First-principles data

crystal	symmetry	case	functional	result
GaBN2	P-4m2	-	r2SCAN	reciprocal of the direction-averaged inverse hole effective mass 0.535 m_e
PdAu2	Cmcm	-	PBEsol	heat of formation -0.09 eV per atom
AgSbTe	Pnma	-	PBEsol	heat of formation 0.02 eV per atom
zinc-blende SiGe	-	-	GFN1-xTB (tight binding)	atomic volume 23.1 Å³/atom
Zr3NiGe2Si2	Pmm2	-	BEEF-vdW	D(E) averaged from about 0.2 eV below to about 0.2 eV above E_F 0.405 states/eV per atom
MnCo4Pt	P2/m	-	N12	D(E) averaged from about 0.2 eV below to about 0.2 eV above E_F 1.031 states/eV per atom; spin polarization around the Fermi energy -58.52 %; largest atomic spin magnetic moment 3.150 μB
TiZr2Ru4Ge2Si2	Immm	-	r2SCAN+D3(BJ)	heat of formation -0.74 eV per atom
VSi2C3	Cmc21	44% unlike-species pairs, Cmc21 ordering	r2SCAN+rVV10	magnetic moment 0.17 μB per atom
Co2Pt2PdNi	P4mm	-0.75% biaxial strain in the (001) plane	PBEsol	calculated bandgap 0.00 eV
BaSrCaFeO6	P4/nmm	-	r2SCAN	D(E) averaged from about 0.4 eV below to about 0.4 eV above E_F 0.340 states/eV per atom; spin polarization around the Fermi energy -88.42 %; largest atomic spin magnetic moment 2.393 μB; energy relative to the F-43m ordering -6.212 meV/atom
TiMo8	I4/mmm	-	PET-OMat-S (machine-learned potential)	bulk elastic modulus 233 GPa
Rh5Co	P-3m1	-	rVV10	D(E) averaged from about 0.2 eV below to about 0.2 eV above E_F 1.427 states/eV per atom; spin polarization around the Fermi energy -8.08 %; largest atomic spin magnetic moment 1.797 μB